Q: What does r²SCAN give for KAu5 (P6/mmm, #191)?
A: The net moment is 0.00 μB/atom.

Q: What does r2SCAN+rVV10 give for RbBr3 (Pnma)?
A: The bulk modulus is 14 GPa.

Task: estimate the r²SCAN result for B37N35 (Cm).
Answer: energy of formation -1.28 eV/atom

Task: estimate the the study of doping limits (r2SCAN+rVV10, against HSE06's band edges) result for ZrSnO3 (R-3).
Answer: p-type doping limit above the valence-band top 0.51 eV

Q: What does r²SCAN give for Sr2CaSbBO3 (P63/mmc)?
A: The density is 4.07 g/cm³, the energy above competing phases is 21 meV/atom and the cohesive energy is 5.44 eV/atom.

Task: estimate the r2SCAN+rVV10 result for the (31-42) Y3IrO6 surface (R-3, #148).
Answer: surface energy 1.65 J/m2

Q: What does r²SCAN give for the (310) Re6C2N surface (Cmcm, #63)?
A: The work function is 4.89 eV.

Task: estimate the HSE result for BiGaO3 (P4mm, #99).
Answer: calculated least direct gap 3.80 eV